Within PBEsol ΔSCF on r2SCAN+rVV10 geometries, an In atom (in CH3In; bonded to C, and to 4 O of the surface) of the adsorbed product of the step O-H* + O-InMe2* → (O)2InMe* + CH4 (earlier: InMe3 binds at O-H and loses Me as CH4) on hydroxylated rutile SnO2(110) with surface densities of 4.7 terminal and 4.7 bridging OH per nm² (surface concentration Γ = 0.78 nm⁻²) (remark: its lab check passed, but had no case like this; its calibration, in a metal, may not carry over; the product may have lower forms) is found to have a core-level In 3d5/2 binding energy (from the vacuum level of the adsorbate-free surface, calibrated to one measured line) of 450.15 eV. A surface In atom (bonded to 3 P, and to N of the adsorbate; 0.3 Å below the adsorbate-free surface's top heavy atom) beside intact adsorbed SiMe2(NMe2)2 on clean InP(110) surface (surface concentration Γ = 0.68 nm⁻²) was studied in HSE06 ΔSCF on r2SCAN+rVV10 geometries (remark: its lab check passed, but had no case like this; its calibration, in a metal, may not carry over), where its core-level In 3d5/2 binding energy (from the vacuum level of the adsorbate-free surface, calibrated to one measured line) equals 449.24 eV. Within PBEsol ΔSCF on r2SCAN+rVV10 geometries, a surface In atom (bonded to 5 O, and to O of the adsorbate; 0.8 Å below the adsorbate-free surface's top heavy atom; one of 2 alike) beside intact adsorbed HCOOH on bare bixbyite In2O3(111) (coverage 0.56 per nm²) (remark: its calibration, in a metal, may not carry over; at best metastable, as a reacted form is lower; a bond of the surface opens) is found to have a core-level In 3d5/2 binding energy (from the vacuum level of the adsorbate-free surface, calibrated to one measured line) of 449.08 eV. Within r2SCAN ΔSCF on r2SCAN+rVV10 geometries, a surface In atom (bonded to 3 As, and to N of the adsorbate; 0.2 Å below the adsorbate-free surface's top heavy atom) beside the adsorbed product of the step NH3 → NH2* + H* (NH3 dissociates at a bond to H) on clean InAs(110) surface (surface concentration Γ = 0.64 nm⁻²) (remark: its lab check passed, but had no case like this; its calibration, in a metal, may not carry over; the product may have lower forms) is found to have a core-level In 3d5/2 binding energy (from the vacuum level of the adsorbate-free surface, calibrated to one measured line) of 448.72 eV.